Computed values

SCAN gives a substitutional platinum impurity at the copper site (site 1 of 2) in famatinite Cu<sub>3</sub>SbS<sub>4</sub> (space group I-42m, #121) (1 of 12 replaced) a near-Fermi-level density of states (DOS, window half-width ≈ 0.4 eV) of 0.359 states/eV per atom. DFT (PBEsol) predicts that a substitutional tin impurity at the molybdenum site (site 2 of 2) in delta-MoN (space group P6<sub>3</sub>mc, #186) (doped with 4.17% tin) has a near-Fermi-level density of states (DOS, window half-width ≈ 0.4 eV) of 0.417 states/eV per atom. DFT (PBEsol) predicts that L12 PtAu3 (space group Pm-3m) has a near-Fermi-level density of states (DOS, window half-width ≈ 0.4 eV) of 0.444 states/eV per atom, a G<sub>H</sub> of 26.59 GPa, a VRH Young's modulus of 76.43 GPa, an alloy formation energy referenced to the Fm-3m phases of platinum and gold of 37.18 meV atom⁻¹, a polycrystalline Poisson's ratio ν (Hill average) of 0.437 and a polycrystalline P-wave velocity of 3.459 km s⁻¹. rev-vdW-DF2 predicts that a neutral palladium monovacancy in PdSeS (space group Pca2<sub>1</sub>, #29) (supercell of 24 atoms) has a near-Fermi-level density of states (DOS, window half-width ≈ 0.4 eV) of 0.277 states/eV per atom. r2SCAN meta-GGA predicts that AlB2-type HfB<sub>2</sub> (space group P6/mmm, #191) has a near-Fermi-level density of states (DOS, window half-width ≈ 0.4 eV) of 0.080 states/eV per atom. PBE+D3(BJ) predicts that In substituting for Mo in TaMoS4 (space group P-6m2) (1 in 4) has a near-Fermi-level density of states (DOS, window half-width ≈ 0.4 eV) of 0.582 states/eV per atom. optB88-vdW predicts that WTiMoS<sub>6</sub> (space group P3m1, #156) has a near-Fermi-level density of states (DOS, window half-width ≈ 0.4 eV) of 0.207 states/eV per atom. revPBE gives TiIrO<sub>4</sub> (space group Cmmm, #65) a near-Fermi-level density of states (DOS, window half-width ≈ 0.4 eV) of 0.373 states/eV per atom. DFT-LDA gives a neutral niobium monovacancy (6-fold site) in Nb<sub>3</sub>Ga<sub>2</sub> (space group P4/mbm, #127) (supercell of 30 atoms) a near-Fermi-level density of states (DOS, window half-width ≈ 0.4 eV) of 0.553 states/eV per atom. PBE+D3(BJ) gives ordered Sn<sub>0.2</sub>Ge<sub>0.8</sub> (space group Imm2, #44) a near-Fermi-level density of states (DOS, window half-width ≈ 0.4 eV) of 0.065 states/eV per atom. LAK predicts that Hf<sub>6</sub>ZrMoN<sub>4</sub> (space group Imm2, #44) has a near-Fermi-level density of states (DOS, window half-width ≈ 0.4 eV) of 0.439 states/eV per atom. PBE+D3(BJ) gives In substituting for vanadium in WVS₂Te₂ (space group P-6m2) (substitution level 1/4) a near-Fermi-level density of states (DOS, window half-width ≈ 0.4 eV) of 0.279 states/eV per atom, a total spin moment m<sub>s</sub> of the cell of 0.001 μB and a maximum local spin moment of 0.006 μB.